Calculations on P42/nmc tetragonal HfO2 containing 6.25% calcium and 6.25% tungsten on the metal sites (cell and ions relaxed to zero stress, single Hf28Ca2W2O64 SQS cell) with r2SCAN+rVV10 (remark: not checked against measurements; the tetragonal cell is distorted, and is tetragonal only on average) yield an average high-frequency dielectric constant ε_∞ of 4.76.
With r²SCAN, we obtain for the Si_C-Vac_C associate in 4H-SiC (C(k) and C(k) sites, total magnetization 1 μ_B (q = -1) and 0 μ_B (q = -2)) (remark: the same atoms are lower as another defect; it has rearranged away from the named sites) a ΔQ (-1/-2) of 6.63 amu^½ Å and a maximum atomic displacement between charge states -1 and -2 of 1.12 angstrom.
Calculations on W6 cluster adsorbed on clean GaN(10-10) (lowest-lying isomer found, unreacted with the support) with rev-vdW-DF2 (remark: the same calculation in r2SCAN+rVV10 missed its lab check; the intact adatom is only metastable; a larger cell may hold a lower, longer shape; rests on an intact structure that is metastable against reacting with the surface) yield an energy cost of splitting off one atom as an isolated adatom of 2.27 eV.
With HSE06 on r2SCAN geometries, we obtain for an O atom (bonded to 2 In and 1 Ga; 3.98 Å from the defect) at interstitial H (charge +1; as a hydroxyl; nearest metals In at 2.5 Å, Zn at 2.5 Å, Zn at 2.5 Å, Ga at 2.8 Å and Zn at 3.1 Å) in amorphous InGaZnO4 (remark: such values missed their lab check; a learned potential made the glass) a nuclear quadrupole coupling constant C_Q of ¹⁷O of 4.87 MHz.
Calculations on the proton-transfer transition state of the gas-phase ligand exchange PtF6 + (CH3)2NNH2 → Pt(CH3N(CH3)NH)F5 + HF (reaction step 2 of 2 on the singlet potential energy surface) with ωB97X-D3(BJ) yield an absolute value of the imaginary frequency of 78 1/cm, a F–H bond length (additional bond between the reactants) of 1.36 angstrom, a Mayer bond order of the extra fluorine–hydrogen bond connecting the two reactant fragments of 0.26 and an overall charge on the first reactant's atoms by Hirshfeld (stockholder) partitioning of -0.87 e.
Calculations on the C_i-Vac_Ti associate in hexagonal Ti5Si3 in #193 (Ti vacancy at the 6g site) with LAK + defect scattering theory (remark: not checked against measurements; only the initial slope, as a whole at.% may add far less; probably only metastable against splitting into two defects) yield an orientationally averaged specific residual resistivity (dilute limit) of 104 μΩ cm per at.%.
With HSE06 on r2SCAN geometries, we obtain for a Ga atom (bonded to 4 O and 1 H; to 6 O without the defect; 1.74 Å from the defect) at an O vacancy with one H 3.6 Å away (charge -1; as H on metal; the missing O was bonded to 2 In, 1 Ga and 1 Zn; the metals nearest to the vacant site are Zn at 1.8 Å, In at 1.8 Å, Zn at 2.5 Å, In at 2.7 Å and In at 3.5 Å) in amorphous indium gallium zinc oxide with an atomic ratio of In:Ga:Zn = 4:1:1 (remark: such values missed their lab check; a learned potential made the glass; it may ionize in a larger cell; metals trap two of the electrons, and in HSE06 such forms are almost never as stable as charge +1) a nuclear quadrupole coupling constant C_Q of ⁷¹Ga of -19.1 MHz.
Calculations on the reaction SiH2I2* → SiHI2* + H* on Si-terminated tetragonal MoSi2(112) precovered with 2.4 (CH3)3CN per nm² (lateral cell area: 1.65 nm²) with rev-vdW-DF2 (remark: this method missed its lab check on clean surfaces' barriers; the barrier may be too low, as DFT didn't follow the whole path) yield an E_TS − E_IS, with the adsorbed reactant as initial state of 0.54 eV, an activation barrier for the back reaction starting from separately adsorbed products of 1.55 eV and a transition-state energy relative to the gas-phase reactant of 0.12 eV.
Calculations on an O atom (bonded to 2 Ga and 2 Zn; 3.69 Å from the defect) at interstitial H (charge +1; as a hydroxyl; nearest metals Zn at 2.3 Å, Zn at 2.5 Å, Ga at 2.6 Å, Zn at 2.8 Å and Zn at 2.9 Å) in amorphous ternary oxide containing gallium and zinc in a mole ratio of 1 to 2 with r²SCAN (remark: not checked against measurements; a learned potential made the glass; without the cell's charged background, about 0.2 eV higher per unit of positive charge; with the core hole its sign may differ) yield an initial-state O 1s core-level binding energy shift relative to the O average in the defect-free film of 0.73 eV and an initial-state ΔBE(O 1s) vs. the same atom without the defect of 0.18 eV.
With r²SCAN, we obtain for the complex of two cobalt atoms replacing two copper atoms in cubic Cu in #225 (periodic simulation cell of 108 sites) (remark: this method missed its lab check on indium's pairs in Cu and Ag; a lower filling of the d orbitals may be missing) a maximum binding energy among the configurations examined (attraction positive) of 0.027 eV.
Calculations on an O atom (bonded to 1 In and 2 Ga; 2.81 Å from the defect) at an O vacancy holding one H (charge +1; as H on metal; the missing O was bonded to 1 In, 2 Ga and 1 Zn; nearest metals Ga at 2.0 Å, Zn at 2.1 Å, In at 2.3 Å, Ga at 2.4 Å and Ga at 3.4 Å) in amorphous indium gallium zinc oxide with an atomic ratio of In:Ga:Zn = 2:3:1 with r²SCAN (remark: such values missed their lab check; a learned potential made the glass; includes a lasting rearrangement of the glass) yield a nuclear quadrupole coupling constant C_Q of ¹⁷O of 5.71 MHz and an asymmetry parameter η of the electric field gradient tensor of 0.44.
With HSE06-D3(BJ)//r2SCAN+rVV10 with a CCSD(T) cluster correction, we obtain for the etch step (*O)SiF3 + HF(g) + NH3(g) → *OH + NH3(g) + SiF4(g) (HF breaking the last Si-O back bond, with NH3 as the proton's relay; once the site has reacted with 2 HF) on α-cristobalite SiO2(101) with 4.9 NH2 per nm² (1.63 nm² slab model) (remark: r2SCAN+rVV10 missed its lab check on barriers; a better way to the gas may need less; the surface is metastable, as it has a lower form) a largest forward energy span between any two states of the reaction profile, including desorption of 1.62 eV.
With rev-vdW-DF2, we obtain for the N(CH3)2* → CH3NCH2* + H* step on a θ-CuAl2(101) slab with mixed Al/Cu termination (remark: not checked against measurements) an energy of reaction with all species adsorbed separately of 0.49 eV.
Calculations on the reaction Al(CH3CH(CH2)CH3)2(dmap)* → Al(CH3CH(CH2)CH3)(dmap)* + CH3CH(CH2)CH3* on Al-terminated Ni2Al3(10-11) (dmap: 1-dimethylamino-2-propoxide) with harmonic transition-state theory on r2SCAN+rVV10//rev-vdW-DF2 (remark: the same calculation in rev-vdW-DF2 missed its lab check on barriers) yield a 200 °C forward rate constant, log10(k/s⁻¹) of 8.4, a 300 °C forward rate constant, log10(k/s⁻¹) of 9.1, a 400 °C forward rate constant, log10(k/s⁻¹) of 9.6, a base-10 logarithm of the per-site reverse rate constant in s⁻¹ at 300 °C and unit coverages of 1.2 and a log10 of the reactive uptake coefficient per gas-surface collision at T = 300 °C of 0.0.
Calculations on the La_Hf-Cu_i associate in monoclinic HfO2 in #14 (N↑ − N↓ equivalent to 1 μB at q = +1 and 0 μB at q = 0) with DD-r2SCAN yield a ΔQ (+1/0) of 6.49 amu^½ Å and a maximum atomic displacement between charge states +1 and 0 of 0.66 angstrom.
Calculations on zinc blende GaN with Mg on 12.5% of the cation sites and Sn on 12.5% of the cation sites (stress-free, one quasi-random Ga36Mg6Sn6N48 cell) with HSE06 on r2SCAN+rVV10 geometries (remark: not checked against measurements) yield a valence-band-edge shift from the wurtzite phase, referenced to the anions of -0.20 eV and an E_CBM − E_CBM(wurtzite), aligned at the anions of -0.01 eV.
Calculations on the Ga_Mg-Ti_Mg associate in MgO (charge-state-specific ground-state geometry) with r²SCAN (remark: the pair may not be bound; the supercell may bias an open shell's anisotropy; not checked against measurements) yield a lower bound over defect orientations of the formation energy change per unit tensile biaxial strain in the (001) plane, charge +2, Fermi level at VBM of -75 meV/%, a largest (most positive) strain derivative of the formation energy among defect orientations, (001) biaxial tension, charge state +2, Fermi level at the valence band maximum of -37 meV/%, a lowest slope of formation energy vs. tensile strain among defect orientations, uniaxial stress along [110], charge +2, Fermi level at the valence band maximum of -40 meV/% and a max. dE_f/dε over orientations (uniaxial stress ∥ [110], tensile ε > 0, q = +2, E_F = E_VBM) of -18 meV/%.
With PBEsol ΔSCF on HSE06 geometries, we obtain for an O atom (bonded to 3 Hf at 2.01 to 2.14 Å; 2.9 Å from the defect's centre; 2.4 Å into the amorphous HfO2 from the interface) at an O vacancy with added 2 H (charge 0; 0.6 Å into the amorphous HfO2 from the interface) in a stack of HfO2 on SiO2 (both amorphous) (remark: atoms' shifts narrowly missed their lab check; one small model of the interface; includes a wider rearrangement of the stack) an O 1s core-level shift with respect to the mean binding energy in the interior of a-HfO2 without the defect of -0.03 eV, an initial-state part of ΔE_B(O 1s) w.r.t. the mean E_B of interior sites in amorphous HfO2 with the defect absent of -0.08 eV and an O 1s binding energy shift arising from final-state effects, relative to the average line inside the amorphous HfO2 in the absence of the defect of 0.05 eV.
With harmonic transition-state theory on optB88-vdW//rev-vdW-DF2, we obtain for the reaction SiH4* → SiH3* + H* on Si-terminated PtSi(011) (axes b < a < c) precovered with 15.8 Si per nm² (1.58 nm² cell) (remark: the same calculation in rev-vdW-DF2 missed its lab check on clean surfaces' barriers; the surface itself rearranges; the layer rearranges into a lower form than its reference; an adsorbed state may be short-lived; the search may have missed a lower arrangement of the layer) a base-10 logarithm of the per-site reverse rate constant in s⁻¹ at 300 °C and unit coverages of -5.0.
With ωB97M-V/C-PCM//B3LYP-D4, we obtain for the aqueous cleavage of the Si-O bond of SiH-O at a corner of the cage Si4O6, whose other corners bear H (a cluster model of hydrogen silsesquioxane) by F⁻ (explicit solvation by 3 further H2O, 1 mol dm⁻³ etchant, by an associative mechanism) (remark: this method missed its lab check; the change with temperature is unreliable; rough, as its top isn't a saddle) a log10 of the Eyring rate constant per bond (s⁻¹) at 80 °C and 1 M etchant of 5.0.
With ωB97X-D3(BJ), we obtain for the pre-reaction complex of the gas-phase ligand exchange Ga(CH3)F2 + Al(CH3)3 → Ga(CH3)2F + Al(CH3)2F (in the singlet electronic state) an entropy change from the isolated reactants at 298 K and 1 bar of -187.5 J/(mol K), a Ga–Al bond length (additional bond between the reactants) of 2.51 angstrom, a Mayer bond order of the extra gallium–aluminum bond connecting the two reactant fragments of 0.25, a C–Al bond length (additional bond between the reactants) of 2.19 angstrom, a Mayer bond order of the extra carbon–aluminum bond connecting the two reactant fragments of 0.55 and an overall charge on the first reactant's atoms by Hirshfeld (stockholder) partitioning of -0.12 e.
With DD-RSH-CAM, we obtain for Pd on Ga's site in zinc-blende GaSb in F-43m a r_min(Pd–Sb), charge state q = 0 of 2.55 angstrom, an off-centre displacement of the Pd atom at charge 0 of 0.06 angstrom, a r_min(Pd–Sb), charge state q = -1 of 2.54 angstrom, an off-centre displacement of the Pd atom at charge -1 of 0.03 angstrom, a r_min(Pd–Sb), charge state q = -2 of 2.54 angstrom and an off-centre displacement of the Pd atom at charge -2 of 0.01 angstrom.
With RPBE, we obtain for cubic BAs in #216 (under (110)[001] shear, all other stress components relaxed) a true stress in shear at 1.4% strain of 1.97 GPa, a true stress in shear at 3.5% strain of 4.93 GPa, a true stress in shear at 7% strain of 9.79 GPa, a true stress in shear at 10.5% strain of 14.5 GPa, a true stress in shear at 14% strain of 18.9 GPa and a true stress in shear at 17.5% strain of 22.8 GPa.
Calculations on the Sr_Hf defect in ordered Hf0.5Zr0.5O2 in #7 (polar orthorhombic phase, Hf and Zr in alternate (001) planes, charge -1, spin 1/2, about C1 symmetry, nucleus: Hf with 7 O at 2.04 to 2.25 Å, 3.15 Å from the atom with the most spin) with HSE06 (remark: this charge is never the stable one) yield an atomic spin population (Voronoi partitioning) of -0.004 electrons and a d-orbital spin population in the atom's PAW sphere of -0.004 electrons.
Calculations on a Zn atom (bonded to 4 O; 3.85 Å from the defect) at interstitial H (charge +1; as a hydroxyl; nearest metals Ga at 2.4 Å, Zn at 2.5 Å, Ga at 2.6 Å, Zn at 3.1 Å and Zn at 3.1 Å) in amorphous ternary oxide containing gallium and zinc in a mole ratio of 1 to 1 with HSE06 on r2SCAN geometries (remark: such values missed their lab check; a learned potential made the glass; includes a lasting rearrangement of the glass) yield a ⁶⁷Zn quadrupole coupling constant (C_Q) of -32.8 MHz.
With PBEsol on r2SCAN+rVV10 geometries, we obtain for the Mo(110)/w-Al0.67Sc0.33N(0001)/Mo(110) capacitor in short circuit (8 cation planes thick, ordered alloy with zigzag chains of the rarer cation, bcc Mo strained to fit the film, abrupt single-domain model, with Hf in place of all the outermost cations at its top interface) (remark: not checked against measurements) an average electron barrier of the two contacts, poled up minus poled down of -0.24 eV and an excess energy of the P↑ state over the P↓ state of -1.04 J m-2.
With LAK on r2SCAN geometries, we obtain for an In atom (bonded to 6 O; to 5 O without the defect; 3.64 Å from the defect) at an O vacancy with one H 2.7 Å away (charge -1; as H on metal; the missing O was bonded to 3 In; the metals nearest to the vacant site are Ga at 1.6 Å, In at 2.1 Å, In at 2.1 Å, In at 2.2 Å and In at 3.9 Å) in amorphous indium gallium zinc oxide with an atomic ratio of In:Ga:Zn = 10:1:1 (remark: such values missed their lab check, which had only other elements; a learned potential made the glass; it may ionize in a larger cell; metals trap two of the electrons, and in HSE06 such forms are almost never as stable as charge +1) a ¹¹⁵In C_Q of -152 MHz.
With LAK on r2SCAN geometries, we obtain for an O atom (bonded to 3 Ga; 3.27 Å from the defect) at an O vacancy (charge +2; the missing O was bonded to 3 Ga; nearest metals Ga at 1.9 Å, Ga at 2.1 Å, Ga at 2.4 Å, Ga at 3.5 Å and Ga at 3.5 Å) in amorphous Ga2O3 (a-Ga2O3) (remark: such values missed their lab check; a learned potential made the glass) a nuclear quadrupole coupling constant C_Q of ¹⁷O of 3.47 MHz.
Calculations on the O_N-S_N associate in AlN (charge +1, spin 1/2, about C1 symmetry, nucleus: N with 4 Al at 1.86 to 1.89 Å, 3.29 Å from the atom with the most spin) with PBEsol on HSE06 geometries (remark: this charge is never the stable one) yield an isotropic ¹⁴N hfcc of 28.9 MHz, a ¹⁴N anisotropic hyperfine constant b (A∥ = a + 2b) of 2.41 MHz, a ¹⁴N NQCC of -0.17 MHz and an atomic spin population (Voronoi partitioning) of 0.061 electrons.
With DD-PBE0, we obtain for chlorine incorporated in place of oxygen in an amorphous oxide of In, Ga and Zn in the atomic ratio 3:2:1 (site: O, original bond lengths: O–Ga 1.88 and 1.89 Å, O–In 2.25 and 2.29 Å) (remark: a learned potential made the glass; not checked against measurements; one site in one model; one of its charges may have a lower form; includes a lasting rearrangement of the glass) a (+1/-1) level's depth below the conduction band minimum of -0.25 eV.
Calculations on an O atom (neighbours Ga at 1.91 Å (which has 5 O), Ga at 1.93 Å (5 O), Ga at 1.94 Å (5 O)) in amorphous ternary oxide containing indium and gallium in a mole ratio of 1 to 5 (undefected host, quenched structure no. 8, broadening width 1 eV, energies corrected to reproduce the experimental peak in ZnO) with LAK with a full core hole on r2SCAN geometries (remark: not checked against measurements; a learned potential made the glass) yield an O K-edge XANES peak height (absolute cross section, peak 1 of 5) of 0.85 Mb, an O K-edge XANES peak height (absolute cross section, 2nd of 5 peaks) of 0.78 Mb, an O K-edge XAS peak height (absolute cross section, 3rd of 5 peaks) of 0.96 Mb, an oxygen K-edge X-ray absorption cross section at peak 4 of 5 of 0.44 Mb and an oxygen K-edge X-ray absorption cross section at peak 5 of 5 of 0.47 Mb.
With r2SCAN+rVV10, we obtain for the reaction Sr(dmae)* + F* + Hdmae(g) → Sr(dmae)2* + HF(g) (dmae = 2-dimethylaminoethoxide) at a top Sr atom (originally bonded to 7 F) on SrF2(111) (1.29 nm² cell) (remark: not checked against measurements; crowded by its periodic images) a reaction energy ΔE for taking up the ligand of 0.32 eV.